{"formula": "polar orthorhombic (Pca21) HfO2 with Sr on 3.12% of the cation sites, compensating vacancies on 1.56% of the O sites and uncompensated vacancies on 3.12% of the O sites", "case": "stress-free, one quasi-random Hf31SrO61 cell, uniform polarization reversal through the tetragonal structure", "xc": "r2SCAN+rVV10", "volume per cation site (at the transition state) [Å³]": 33.31, "calculated band gap (at the transition state) [eV]": 1.81}
{"formula": "NaCl-type Zn₀.₆₇Mg₀.₃₃O with Zr on 2.08% of cation sites, compensated by 2.08% cation-site vacancies", "case": "0 GPa, Zn₃₀Mg₁₆ZrO₄₈ quasirandom supercell, single configuration", "xc": "r2SCAN+rVV10", "volume per cation site [Å³]": 19.11}
{"formula": "Al₀.₆₇Sc₀.₃₃N (wurtzite), Ca content 4.17% and Ti content 4.17% of cation sites", "case": "0 GPa, one Al₂₈Sc₁₆Ti₂Ca₂N₄₈ quasirandom supercell, spatially uniform +P to −P switching through P6_3/mmc", "xc": "r2SCAN+rVV10", "volume per cation site (at the transition state) [Å³]": 22.73, "c/a ratio (at the transition state)": 1.299, "calculated band gap (at the transition state) [eV]": 1.64}
{"formula": "wurtzite GaN with Be on 16.7% of the cation sites and Ge on 16.7% of the cation sites", "case": "stress-free, one quasi-random Ga32Be8Ge8N48 cell, lowest unconstrained path found for polarization reversal in 48 formula units", "xc": "r2SCAN+rVV10", "volume per cation site (at the transition state) [Å³]": 21.82, "c/a ratio (at the transition state)": 1.654, "calculated band gap (at the transition state) [eV]": 2.24}
{"formula": "Al-doped antipolar orthorhombic Pbca Hf₀.₇₅Zr₀.₂₅O₂ with 12.5% Al on the cation sites and 3.12% charge-compensating O vacancies on the O sites", "case": "0 GPa, Hf₂₁Zr₇Al₄O₆₂ quasirandom supercell, single configuration", "xc": "r2SCAN+rVV10", "volume per cation site [Å³]": 32.66}
{"formula": "AlN (wurtzite), In content 4.17% and La content 4.17% of cation sites", "case": "zero external stress, single Al₄₄In₂La₂N₄₈ SQS cell, lowest-lying free (unconstrained) switching path found, 48-f.u. cell", "xc": "r2SCAN+rVV10", "volume per cation site (at the transition state) [Å³]": 22.32, "c/a ratio (at the transition state)": 1.627, "calculated band gap (at the transition state) [eV]": 3.45}
{"formula": "Sc,H-codoped polar orthorhombic Hf₀.₅Zr₀.₅O₂ (Pca2₁) with Sc on 6.25% of cation sites and H on 3.12% of anion sites", "case": "0 GPa, Hf₁₅Zr₁₅Sc₂O₆₂H₂ quasirandom supercell, single configuration", "xc": "r2SCAN+rVV10", "volume per cation site [Å³]": 33.42, "mean polar displacement of the anions from their fluorite sites [Å]": 0.282}
{"formula": "antipolar orthorhombic (Pbca) Hf0.5Zr0.5O2 with La on 12.5% of the cation sites and compensating vacancies on 3.12% of the O sites", "case": "clamped to the polar phase's (001) plane at +2% biaxial strain, in its own lowest orientation, one quasi-random Hf14Zr14La4O62 cell", "xc": "r2SCAN+rVV10", "volume per cation site [Å³]": 35.24, "mean in-plane stress (positive if tensile) [GPa]": 5.3}
{"formula": "polar Pca2₁ HfO₂ with cation-site fractions of 6.25% Ba and 12.5% Nb", "case": "zero external stress, single Hf₂₆Nb₄Ba₂O₆₄ SQS cell, concerted ferroelectric switching by O migration across the cation layers via Pbcm", "xc": "r2SCAN+rVV10", "volume per cation site (at the transition state) [Å³]": 33.54, "calculated band gap (at the transition state) [eV]": 3.17}
{"formula": "Pca2₁ Hf₀.₅Zr₀.₅O₂ with 6.25% Ca on cation sites, compensated by vacancies on 3.12% of O sites", "case": "biaxially strained (+2%) (111) film, single Hf₁₅Zr₁₅Ca₂O₆₂ SQS, coherent polarization reversal, O-crossing path through Pbcm (cation planes traversed)", "xc": "r2SCAN+rVV10", "volume per cation site (at the transition state) [Å³]": 34.07, "calculated band gap (at the transition state) [eV]": 3.84}
{"formula": "Pca2₁ HfO₂ with 12.5% Sc on cation sites, compensated by vacancies on 3.12% of O sites", "case": "biaxially strained (0%) (001) film, single Hf₂₈Sc₄O₆₂ SQS, coherent polarization reversal, O-crossing path through Pbcm (cation planes traversed)", "xc": "r2SCAN+rVV10", "volume per cation site (at the transition state) [Å³]": 32.61, "calculated band gap (at the transition state) [eV]": 3.95}
{"formula": "polar Pca2₁ HfO₂ with cation-site fractions of 12.5% Al and 6.25% W", "case": "fully relaxed, one Hf₂₆Al₄W₂O₆₄ SQS, uniform switching through the tetragonal P4_2/nmc structure", "xc": "r2SCAN+rVV10", "remark": "the tetragonal structure is distorted", "volume per cation site (at the transition state) [Å³]": 33.08, "calculated band gap (at the transition state) [eV]": 2.96}
{"formula": "Pca2₁ HfO₂ with 6.25% La on cation sites, compensated by vacancies on 1.56% of O sites", "case": "biaxially strained (-2%) (001) film, single Hf₃₀La₂O₆₃ SQS, coherent polarization reversal, O-crossing path through Pbcm (cation planes traversed)", "xc": "r2SCAN+rVV10", "volume per cation site (at the transition state) [Å³]": 32.66, "calculated band gap (at the transition state) [eV]": 3.91}
{"formula": "antipolar orthorhombic (Pbca) HfO₂ co-doped with 6.25 cat.% Sc and 6.25 cat.% V", "case": "0 GPa, Hf₂₈Sc₂V₂O₆₄ quasirandom supercell, single configuration", "xc": "r2SCAN+rVV10", "volume per cation site [Å³]": 32.41}
{"formula": "polar Pca2₁ HfO₂ with cation-site fractions of 12.5% Al and 6.25% Mo", "case": "fully relaxed, one Hf₂₆Al₄Mo₂O₆₄ SQS, uniform switching through the tetragonal P4_2/nmc structure", "xc": "r2SCAN+rVV10", "remark": "the tetragonal structure is distorted", "volume per cation site (at the transition state) [Å³]": 33.08, "calculated band gap (at the transition state) [eV]": 2.28}
{"formula": "Pca21-phase Hf₀.₅Zr₀.₅O₂ doped with 6.25% La and 6.25% Gd (cation-site basis) and containing 3.12% compensating O vacancies (O-site basis)", "case": "zero external stress, single Hf₁₄Zr₁₄La₂Gd₂O₆₂ SQS cell, concerted ferroelectric switching by O migration across the cation layers via Pbcm", "xc": "r2SCAN+rVV10", "remark": "4f levels left out", "volume per cation site (at the transition state) [Å³]": 34.18, "calculated band gap (at the transition state) [eV]": 3.73}
{"formula": "Hf₀.₅Zr₀.₅O₂ with the monoclinic P21/c structure, Mg acceptors on 6.25% of the cation sublattice, O-site vacancies (3.12%) providing charge compensation", "case": "in-plane lattice fixed to the polar phase's (111) plane at -2% biaxial strain, most stable orientation of this phase, one Hf₁₅Zr₁₅Mg₂O₆₂ special quasirandom structure", "xc": "r2SCAN+rVV10", "remark": "the monoclinic phase is strongly distorted", "volume per cation site [Å³]": 34.11, "mean in-plane stress (positive if tensile) [GPa]": -1.8}
{"formula": "ZB BeO containing 4.17% zinc (cation basis)", "case": "0 GPa, Be₄₆Zn₂O₄₈ quasirandom supercell, single configuration", "xc": "r2SCAN+rVV10", "volume per cation site [Å³]": 13.98}
{"formula": "wurtzite AlN with Fe on 8.33% of the cation sites", "case": "stress-free, one quasi-random Al44Fe4N48 cell", "xc": "r2SCAN+rVV10", "volume per cation site [Å³]": 20.96, "c/a ratio": 1.602, "mean internal parameter u": 0.3816, "net spin moment of the cell (from a start with parallel spins) [μB]": 20}
{"formula": "layered hexagonal Al₀.₇₅Sc₀.₂₅N co-doped with 8.33 cat% Mg and 8.33 cat% Si, held flat", "case": "0 GPa, Al₂₈Sc₁₂Si₄Mg₄N₄₈ quasirandom supercell, single configuration", "xc": "r2SCAN+rVV10", "volume per cation site [Å³]": 21.29, "c/a ratio": 1.250}
{"formula": "polar orthorhombic (Pca21) HfO2 with Lu on 6.25% of the cation sites and compensating vacancies on 1.56% of the O sites", "case": "(111) film at +2% biaxial strain, one quasi-random Hf30Lu2O63 cell", "xc": "r2SCAN+rVV10", "volume per cation site [Å³]": 34.14, "mean polar displacement of the anions from their fluorite sites [Å]": 0.250, "mean in-plane stress (positive if tensile) [GPa]": 6.7}
{"formula": "Pca2₁ ZrO₂ with 6.25% In on cation sites, compensated by vacancies on 1.56% of O sites", "case": "(001) film, -2% biaxial strain, Zr₃₀In₂O₆₃ SQS cell, homogeneous polarization switching with polar and spacer layers interchanged", "xc": "r2SCAN+rVV10", "volume per cation site (at the transition state) [Å³]": 33.13, "calculated band gap (at the transition state) [eV]": 4.09}
{"formula": "polar Pca2₁ HfO₂ with cation-site fractions of 6.25% Al and 3.12% Mo", "case": "zero stress, single Hf₂₉Al₂MoO₆₄ SQS cell, homogeneous polarization switching with polar and spacer layers interchanged", "xc": "r2SCAN+rVV10", "volume per cation site (at the transition state) [Å³]": 34.57, "calculated band gap (at the transition state) [eV]": 2.43}
{"formula": "polar orthorhombic (Pca21) HfO2 with Sr on 6.25% of the cation sites and compensating vacancies on 3.12% of the O sites, with the dopants filling adjacent cation planes in turn, normal to the polar phase's c axis", "case": "stress-free, Hf30Sr2O62 cell, lowest unconstrained path found for polarization reversal in 32 formula units", "xc": "r2SCAN+rVV10", "volume per cation site (at the transition state) [Å³]": 33.77, "calculated band gap (at the transition state) [eV]": 4.40}
{"formula": "wurtzite GaN with Lu on 33.3% of the cation sites", "case": "(0001) film at +2% biaxial strain, one quasi-random Ga32Lu16N48 cell, uniform polarization reversal through the layered hexagonal structure", "xc": "r2SCAN+rVV10", "volume per cation site (at the transition state) [Å³]": 24.57, "c/a ratio (at the transition state)": 1.412, "calculated band gap (at the transition state) [eV]": 1.67}
{"formula": "polar Pca2₁ HfO₂ with cation-site fractions of 3.12% Al and 3.12% P", "case": "zero external stress, single Hf₃₀AlPO₆₄ SQS cell, lowest-lying free (unconstrained) switching path found, 32-f.u. cell", "xc": "r2SCAN+rVV10", "remark": "a more distorted form of the stress-free polar phase is lower", "volume per cation site (at the transition state) [Å³]": 33.22, "calculated band gap (at the transition state) [eV]": 4.90}
{"formula": "(Be, O)-codoped zb-Al₀.₇₅Sc₀.₂₅N (Be on 2.08% of cation sites, O on 2.08% of anion sites)", "case": "0 GPa, Al₃₅Sc₁₂BeN₄₇O quasirandom supercell, single configuration", "xc": "r2SCAN+rVV10", "volume per cation site [Å³]": 22.53}
{"formula": "polar orthorhombic (Pca21) ZrO2 with Y on 3.12% of the cation sites and V on 3.12% of the cation sites", "case": "stress-free, one quasi-random Zr30YVO64 cell, uniform polarization reversal with the polar and spacer layers swapping roles", "xc": "r2SCAN+rVV10", "volume per cation site (at the transition state) [Å³]": 34.10, "calculated band gap (at the transition state) [eV]": 2.47}
{"formula": "Pca2₁ Hf₀.₂₅Zr₀.₇₅O₂ with 12.5% Sc on cation sites, compensated by vacancies on 3.12% of O sites", "case": "zero external stress, single Zr₂₁Hf₇Sc₄O₆₂ SQS cell, concerted ferroelectric switching by O migration across the cation layers via Pbcm", "xc": "r2SCAN+rVV10", "volume per cation site (at the transition state) [Å³]": 33.17, "calculated band gap (at the transition state) [eV]": 3.52}
{"formula": "tetragonal P42/nmc HfO₂ with Sc and P substituting 3.12% and 3.12% of the cations, respectively", "case": "0 GPa, Hf₃₀ScPO₆₄ quasirandom supercell, single configuration", "xc": "r2SCAN+rVV10", "volume per cation site [Å³]": 32.94}
{"formula": "antipolar orthorhombic (Pbca) Hf0.5Zr0.5O2 with Al on 6.25% of the cation sites and W on 3.12% of the cation sites", "case": "stress-free, one quasi-random Zr15Hf14Al2WO64 cell", "xc": "r2SCAN+rVV10", "volume per cation site [Å³]": 32.75}
{"formula": "tetragonal P42/nmc HfO₂ with Sr and Mo substituting 6.25% and 6.25% of the cations, respectively", "case": "0 GPa, Hf₂₈Sr₂Mo₂O₆₄ quasirandom supercell, single configuration", "xc": "r2SCAN+rVV10", "remark": "the tetragonal cell is distorted, and is tetragonal only on average", "volume per cation site [Å³]": 33.75}